DFT results

ωB97M-V without VV10//ωB97X-D3(BJ) predicts that gaseous HfOF (name: fluorooxohafnium) (remark: not checked against measurements) has a mean static electronic polarizability of 10.4 Å³. ωB97M-V without VV10//ωB97X-D3(BJ) predicts that gaseous BCl2(NMe2) (name: dichloro(dimethylamino)borane) (remark: not checked against measurements) has a mean static electronic polarizability of 11.4 Å³. ωB97M-V without VV10//ωB97X-D3(BJ) predicts that gaseous Zn(CH2SiMe3)Cl (name: chloro(trimethylsilylmethyl)zinc) (remark: not checked against measurements) has a mean static electronic polarizability of 17.0 Å³. ωB97M-V without VV10//ωB97X-D3(BJ) gives gaseous Fe(CO)4(OH2) (name: aquatetracarbonyliron) (remark: not checked against measurements) a mean static electronic polarizability of 14.7 Å³. ωB97M-V without VV10//ωB97X-D3(BJ) predicts that gaseous Te(SiMe3)Cl (name: chloro(trimethylsilyl)tellurium) (remark: not checked against measurements) has a mean static electronic polarizability of 17.8 Å³. ωB97M-V without VV10//ωB97X-D3(BJ) gives gaseous RuH (name: ruthenium monohydride) (remark: not checked against measurements) a mean static electronic polarizability of 7.02 Å³. ωB97M-V without VV10//ωB97X-D3(BJ) gives gaseous GeMe3(OMe) (name: methoxytrimethylgermane) (remark: not checked against measurements) a mean static electronic polarizability of 12.7 Å³. ωB97M-V without VV10//ωB97X-D3(BJ) predicts that gaseous GeHFCl2 (name: dichlorofluorogermane) (remark: not checked against measurements) has a mean static electronic polarizability of 8.47 Å³. ωB97M-V without VV10//ωB97X-D3(BJ) gives gaseous Ir(acac)(chd) (name: (acetylacetonato)(1,3-cyclohexadiene)iridium) (remark: not checked against measurements) a mean static electronic polarizability of 26.0 Å³. ωB97M-V without VV10//ωB97X-D3(BJ) predicts that gaseous Co(CO)3(NO) (name: tricarbonyl(nitrosyl)cobalt) (remark: not checked against measurements; spin-contaminated) has a mean static electronic polarizability of 13.6 Å³. ωB97M-V without VV10//ωB97X-D3(BJ) predicts that gaseous AuF (name: gold monofluoride) (remark: not checked against measurements) has a mean static electronic polarizability of 4.26 Å³. ωB97M-V without VV10//ωB97X-D3(BJ) gives gaseous VO(OMe)3 (name: trimethoxooxovanadium) (remark: not checked against measurements) a mean static electronic polarizability of 13.9 Å³. ωB97M-V without VV10//ωB97X-D3(BJ) predicts that gaseous P(CF3)3 (name: tris(trifluoromethyl)phosphine) (remark: not checked against measurements) has a mean static electronic polarizability of 10.6 Å³. ωB97M-V without VV10//ωB97X-D3(BJ) gives gaseous Zn(NHMe)2 (name: bis(methylamido)zinc) (remark: not checked against measurements) a mean static electronic polarizability of 10.4 Å³. ωB97M-V without VV10//ωB97X-D3(BJ) predicts that gaseous GeF(NH2) (name: amidofluorogermanium) (remark: not checked against measurements) has a mean static electronic polarizability of 6.12 Å³. ωB97M-V without VV10//ωB97X-D3(BJ) gives gaseous As(SiMe3)Cl2 (name: dichloro(trimethylsilyl)arsine) (remark: not checked against measurements) a mean static electronic polarizability of 18.5 Å³. ωB97M-V without VV10//ωB97X-D3(BJ) gives gaseous Ti(C5Me5)(OMe)2 (name: dimethoxo(pentamethylcyclopentadienyl)titanium) (remark: not checked against measurements) a mean static electronic polarizability of 27.1 Å³. ωB97M-V without VV10//ωB97X-D3(BJ) predicts that gaseous InMe(NMe2)2 (name: bis(dimethylamido)(methyl)indium) (remark: not checked against measurements) has a mean static electronic polarizability of 18.2 Å³. ωB97M-V without VV10//ωB97X-D3(BJ) predicts that gaseous Ta(NMe2)2 (name: bis(dimethylamido)tantalum) (remark: not checked against measurements) has a mean static electronic polarizability of 21.1 Å³. ωB97M-V without VV10//ωB97X-D3(BJ) predicts that gaseous Ni(NH2)2 (name: diamidonickel) (remark: not checked against measurements) has a mean static electronic polarizability of 7.80 Å³. ωB97M-V without VV10//ωB97X-D3(BJ) predicts that gaseous ScO(OH) (name: hydroxooxoscandium) (remark: not checked against measurements) has a mean static electronic polarizability of 5.44 Å³. ωB97M-V without VV10//ωB97X-D3(BJ) predicts that gaseous SiFBrI2 (name: bromofluorodiiodosilane) (remark: not checked against measurements) has a mean static electronic polarizability of 16.9 Å³. ωB97M-V without VV10//ωB97X-D3(BJ) predicts that gaseous TeO2Cl2 (name: dichlorodioxotellurium) (remark: not checked against measurements) has a mean static electronic polarizability of 11.0 Å³. ωB97M-V without VV10//ωB97X-D3(BJ) gives gaseous Mn(MeCp) (name: (methylcyclopentadienyl)manganese) (remark: not checked against measurements) a mean static electronic polarizability of 16.4 Å³.